1. hafnium tantalum carbide (HfTaC₂) (space group #123): r2SCAN meta-GGA volume 11.7 Å³/atom